Compound & Space group & Theory & Theoretical Eg (with SOC) [eV] \\
\hline
Ta2NbMn & P4/mmm, #123 & r2SCAN & 0.00 \\
Pt4Sn5 & P6_3/mmc, #194 & r2SCAN & 0.00 \\
Y5PtBi2 & Pnma, #62 & r²SCAN+rVV10 & 0.00 \\
Ca2Pd3ZnSn4 & P-4m2 & r2SCAN & 0.00 \\
Hg4CdF12 & I4/mmm & HSE06 & 0.00 \\
BaPt2Ga3 & Cmcm, #63 & r2SCAN & 0.00 \\
LaPt2Zn5 & Immm & r2SCAN & 0.00 \\
Rh2SiBi & Pmc21 & r2SCAN & 0.00 \\
V3NiPt4 & Pmmm, #47 & r2SCAN & 0.00 \\
AuGaAl & P4_2/mmc, #131 & r2SCAN & 0.00 \\
Ba3PdTe2O9 & P-3m1, #164 & r2SCAN & 0.00 \\
NbCoPt2 & Pmmn & r2SCAN & 0.00 \\